First-principles data

O_P in CdSiAsP (space group I212121) (defect formation energy minimized over growth conditions) was studied in r2SCAN with HSE06 band edges (remark: further charges may be stable), where its ΔH_f (E_F = E_VBM + E_g/2) equals 2.03 eV.

Within r2SCAN+rVV10 with HSE06 band edges, F_i in Te2O3F2 (space group P-1) (defect formation energy minimized over growth conditions) is found to have a ΔH_f (E_F = E_VBM + E_g/2) of 1.23 eV.